With G0W0@r²SCAN, we obtain for W3TeO12 (space group P1) a calculated band gap by G0W0 of 3.58 eV.